Within DFT-PBEsol, ordered In0.5Al0.5Te (I4/mcm, tetragonal) (started as I4/mcm) is found to have a ΔHf of -0.34 eV atom⁻¹.
TiPd2Cu4 (C2/m) was studied in PET-MAD-S 1.6 (machine-learned potential), where its ΔHf equals -0.27 eV atom⁻¹.
Within r²SCAN+rVV10, Ni3RuY4 (I4/mmm, tetragonal) (I4/mmm order with 50% unlike pairs) is found to have a ΔHf of -0.34 eV atom⁻¹.
Within DFT (r2SCAN), SnAg2BaSe4 (P-42c, tetragonal) (remark: doubtful: the cell's symmetry or starting geometry may have kept it from a lower structure) is found to have a ΔHf of -0.72 eV atom⁻¹.
Co2InAg3Al4 (Amm2) was studied in hybrid DFT (HSE06) (remark: doubtful: it includes the strain energy of another functional's geometry), where its ΔHf equals -0.21 eV atom⁻¹.
Within BLYP, CdRbCO3F (P-6m2, hexagonal) is found to have a ΔHf of -1.76 eV atom⁻¹.
Sc2PAlO6 (R3) was studied in DFT-PBEsol, where its ΔHf equals -2.87 eV atom⁻¹.
BiLa4Te3 (Cmmm, orthorhombic) was studied in DFT (r2SCAN), where its ΔHf equals -1.72 eV atom⁻¹.
ZrPo (P63/mmc, hexagonal) was studied in r²SCAN+rVV10 (remark: doubtful: it includes the strain energy of another functional's geometry), where its ΔHf equals -0.37 eV atom⁻¹.
PdK2 (P6/mmm, hexagonal) was studied in DFT-PBEsol, where its ΔHf equals 0.30 eV atom⁻¹.
Within MS-PBEl, Nb3TaRu4 (P4/mmm) (remark: doubtful: it includes the strain energy of another functional's geometry) is found to have a ΔHf of -0.27 eV atom⁻¹.
Within rVV10, C20H14N2O2 (P-1, triclinic) is found to have a ΔHf of -0.17 eV atom⁻¹.
Within rSCAN, Co2PtGe2 (P4/mbm, tetragonal) (remark: doubtful: it includes the strain energy of another functional's geometry) is found to have a ΔHf of -0.07 eV atom⁻¹.
Within DFT-PBEsol, Ge4SSe2Te (P4/mmm, tetragonal) is found to have a ΔHf of -0.18 eV atom⁻¹.
Within SevenNet-0 (machine-learned potential), CuNb2CS2 (P3m1, trigonal) is found to have a ΔHf of -0.71 eV atom⁻¹.
WCoGe (Pnma) was studied in MS2 (remark: doubtful: it includes the strain energy of another functional's geometry), where its ΔHf equals -0.04 eV atom⁻¹.